When LiSbO₃ in R3̄ is calculated with HSE06, the theoretical lowest direct bandgap is 4.74 eV and the theoretical Eg (with SOC) is 4.58 eV.